formula, space group, theory, bulk modulus [GPa]
Cs1 Fe2 O16 P5, "Pc, #7", r²SCAN+U, 51